{"compound": "Pb2GeBr6", "space_group": "C2/m", "method": "r2SCAN0+SOC", "calculated band-gap energy [eV]": 3.57}
{"compound": "Sb2SSeTe", "space_group": "Cm", "system": "free-standing 2D crystal, 2-layer-thick film", "method": "HSE06+D3", "cleavage energy [J/m^2]": 0.26}
{"compound": "M'-type ytterbium tantalate", "method": "HSE06 hybrid DFT", "remark": "4f levels left out", "calculated direct gap Eg,dir [eV]": 6.023}
{"compound": "tetragonal Heusler FeRh2Sn", "system": "(100) surface plane, 8.2 Å slab", "method": "DFT-LDA", "average DOS within approximately ±0.2 eV of the Fermi level [states/eV per atom]": 1.090, "largest local spin magnetic moment μ_spin [Bohr magnetons]": 3.097}